DFT results

NbSi2 (P6_222, No. 180), platinum atom occupying a silicon lattice site; RPBE + defect scattering theory (remark: not checked against measurements); Δρ0,avg/c in the dilute limit: 64.5 μΩ cm per at.%
diamond cubic Si (Fd-3m), interstitial Fe, in its lowest form at each charge; r2SCAN; relaxation volume of the defect with charge +1, electron chemical potential at the VBM: 3.8 Å^3; relaxation volume in charge state +1 with the Fermi level at the conduction band minimum: 0.9 Å^3; strain derivative of the defect formation energy, dE_f/dε, for biaxial tension in the (001) plane, q = +1, EF at the VBM: -29 meV/%; strain sensitivity of the defect formation energy under [110] uniaxial tensile stress, signed minimum over orientations (q = +1, Fermi level at VBM): -16 meV/%; formation energy change per unit tensile strain under [110] uniaxial stress, highest value over orientations, q = +1, EF at the valence band maximum: -11 meV/%
Be-substituted rocksalt MgO (4 Be_Mg per 16-f.u. cell), (111)-oriented film, +1% biaxial epitaxial strain, one SQS supercell, P1 symmetry, apc ≤ bpc ≤ cpc; LDA (remark: the same calculation in r2SCAN+rVV10 missed its lab check; for one orientation of the dopants; r2SCAN+rVV10 missed a lab check of how strain shifts anatase's soft mode); soft phonon frequency for polarization along a: 381 1/cm; soft-mode frequency along the b axis: 381 1/cm; ω_soft (E ∥ c): 441 1/cm; a-axis soft-mode contribution normalized to the a-axis ionic dielectric constant: 0.17; soft-mode share of the b-axis lattice permittivity: 0.09; soft-mode dielectric strength normalised to the sum over all polar phonons (E ∥ c): 0.08
gaseous ZrCl3, name: zirconium trichloride; r2SCAN-D4//ωB97X-D3(BJ) (remark: not checked against measurements); adiabatic IE: 7.77 eV; EA_vert: 1.06 eV